Simulation summary

Crystal, System, Theory, Average Bader charge of Ti [e], Average Bader charge of Hf [e], Average Bader charge of Zr [e], Average Bader charge of O [e]
antipolar orthorhombic (Pbca) Hf0.5Zr0.5O2 with Ti on 12.5% of the cation sites, "clamped to the polar phase's (001) plane at -2% biaxial strain, in its own lowest orientation, one quasi-random Hf14Zr14Ti4O64 cell", r2SCAN+rVV10, 2.35, 2.73, 2.69, -1.33